Calculated properties

At the rev-vdW-DF2//r²SCAN+rVV10 level, the reaction Si-H* + Cu(hfac)(vtms) → Si-Cu(vtms)* + Hhfac (ligand exchange on a hydrogen-ended surface; vtms = vinyltrimethylsilane) on H-terminated Si(100)-(2×1) with one H per dimer atom (cell area 1.18 nm²) (remark: not checked against measurements) shows a pre-reaction adsorption energy (negative = energetically favorable) of -0.76 eV, an energy of reaction ΔEr (reactants and products both separated) of 0.63 eV, a reaction energy ΔE at the best site sampled, with reactants and products at infinite separation of 0.54 eV, an energy of reaction with all products still adsorbed, relative to the isolated reactants of 0.03 eV and a desorption energy of the gas-phase product of 0.60 eV.
According to HSE06-D3(BJ)//r²SCAN+rVV10 with a ωB97M-V cluster correction, the reaction SiH2(g) + CH3* → CH2(SiH3)* (insertion in a surface bond) at a surface Si atom on 4H-SiC(11-20) slab with the remaining surface sites capped by H atoms (H adsorbed on a neighboring C atom, simulation cell of 1.07 nm²) (remark: not checked against measurements) has a pre-reaction adsorption energy (negative = energetically favorable) of -0.41 eV and an energy change on forming the product from the separated reactants of -2.59 eV.